First-principles data

orthorhombic Ag$_{2}$GeO$_{3}$(110) surface (Cmc2$_{1}$) by DFT-r2SCAN → surface energy 0.36 J/m²
hexagonal WAl$_{5}$(10$\bar{1}$0) surface (P6$_{3}$22) by DFT-r2SCAN → surface energy 1.71 J/m²